First-principles data

compound  space group  system  measured  method  remark  maximum zone-center phonon frequency (no LO-TO splitting) [1/cm]
ordered Cd0.5Zn0.5Se  No. 115  -  -  GGA-PBE  without LO-TO splitting  185
CuAu-ordered GaP0.5As0.5  No. 115  -  -  GFN1-xTB (tight binding)  without LO-TO splitting  296
NiMo3  No. 10  -  -  EAM (force field)  without LO-TO splitting  274
ZnSiO3  Pmn21  -  -  GGA-PBE  without LO-TO splitting  1207
Zr2NiCo3  R-3m  -  -  MACE-MPA-0 (machine-learned potential)  without LO-TO splitting  294
anatase-type SnO2  -  -  SnO2 (rutile, P42/mnm): highest zone-centre phonon = 776 cm⁻¹ (single crystal, B2g, Raman)  GGA-PBE  without LO-TO splitting  698
ReO3-type WO3  -  +1.5% biaxial strain in the (001) plane  -  PET-OMat-S (machine-learned potential)  without LO-TO splitting  632
fluorite-type CoSi2  -  +1.2% uniaxial strain along [111]  -  GFN1-xTB (tight binding)  without LO-TO splitting  335